[r²SCAN+rVV10//rev-vdW-DF2] reaction Ru(dmbd)(CO)3* → Ru(CH3C(CH)C(CH2)CH3)(CO)3* + H* on Ru(10-15) precovered with 11.8 H per nm², 1.69 nm² cell, dmbd: 2,3-dimethylbutadiene (remark: the same calculation in rev-vdW-DF2 missed its lab check on clean surfaces' barriers; the clean surface was searched harder than the layer; it binds differently on the clean surface): difference in gas-referenced transition-state energy between the covered and clean surfaces (covered − clean) = 2.39 eV